With r2SCAN meta-GGA, we obtain for a hexagonal molybdenum phosphide(101̄1) slab (P-terminated, with Mo beneath) an electron work function of 4.88 eV.

With r2SCAN meta-GGA, we obtain for Mg₃Nb₆O₁₁ (P3̄m1) a distance to the convex hull of 0.0 meV atom⁻¹, a cohesive energy of the solid of 6.43 eV per atom and a mass per unit volume of 5.66 g/cm^3.

Calculations on an antimony substitutional on germanium in GeO₈Y₄ (Pnma) with HSE06 hybrid DFT yield a (1+/0) defect level above the top of the valence band of 2.33 eV, a (1+/0) defect level below the bottom of the conduction band of 2.67 eV, a (0/1-) defect level above the top of the valence band of 2.36 eV and a (0/1-) defect level below the bottom of the conduction band of 2.64 eV.

With r2SCAN meta-GGA, we obtain for a Heusler GaNbNi₂(100) slab (Fm3̄m) (terminated by 2 Ni, with NbGa beneath and, on the other side, NbGa-terminated, with 2 Ni beneath) an average surface energy of 2.43 J/m^2 and a mean surface stress (f_xx + f_yy)/2 (tension positive) of 3.3 N/m.

With r2SCAN meta-GGA, we obtain for a CoMg₂Y(010) slab (P1̄) (Mg-terminated, with MgCo beneath) an electron work function of 3.78 eV.

With r2SCAN+rVV10, we obtain for a sodium tetrabromogallate(010) slab (Pnma) (terminated by a half-occupied layer of Br, with NaGaBr₂ beneath) a mean of the two principal surface stresses (tension positive) of 0.0 N/m.

Calculations on a lithium antisite on the tantalum site in ferroelectric lithium tantalate (R3c) with r2SCAN with HSE06 band edges yield a (0/4-) defect level above the top of the valence band of 1.94 eV and a (0/4-) defect level below the bottom of the conduction band of 3.45 eV.

Calculations on a random alloy of Nb₅Se₃Te (I4/m) with r2SCAN meta-GGA yield a formation enthalpy of -0.70 eV per atom.